Simulation summary

Formula	System	Functional	Remark	Result
w-Al₀.₆₇Sc₀.₃₃N(0001) capacitor (Mo(110) electrodes, shorted, V = 0)	8 cation planes thick, ordered alloy with zigzag chains of the rarer cation, bcc Mo strained to fit the film, single domain, with 1/3 F added for each outermost cation at its top interface	LDA on r2SCAN+rVV10 geometries	not checked against measurements; an interface reacted	ΦBn(P↑) − ΦBn(P↓), averaged over both interfaces -0.05 eV; excess energy of the P↑ state over the P↓ state -0.05 J m⁻²
MFM capacitor at V = 0 (film: Pca21 Hf₀.₅Zr₀.₅O₂ (001), both electrodes: TiN (111) with N termination)	8 cation planes thick, ordered alloy, rock-salt TiN strained to fit the film, abrupt single-domain model, polarization counted from cubic fluorite, with 1/2 H added for each outermost cation at its top interface	LDA on r2SCAN+rVV10 geometries	not checked against measurements; an electrode reconstructed	ΦBn(P↑) − ΦBn(P↓), averaged over both interfaces 0.11 eV; excess energy of the P↑ state over the P↓ state 0.35 J m⁻²
a shorted capacitor of polar (Pca21) Hf0.5Zr0.5O2 (111) between Ru(0001) electrodes	6 cation planes thick, ordered alloy, hcp Ru strained to fit the film, abrupt single-domain model, polarization counted from cubic fluorite, with Sc in place of all the outermost cations and 1/2 O removed for each outermost cation at its top interface	TASK on r2SCAN+rVV10 geometries	not checked against measurements	ΦBn(P↑) − ΦBn(P↓), averaged over both interfaces -0.12 eV